DFT results

r2SCAN meta-GGA predicts that interstitial C at the Σ9 (221)[1-10] symmetric tilt grain boundary in fluorite CoSi2 (0.79 solute atoms per nm²) (remark: not checked against measurements) has an energy of segregation from the same kind of site in bulk CoSi$_2$ to the most stable site (negative if bound) of -0.90 eV.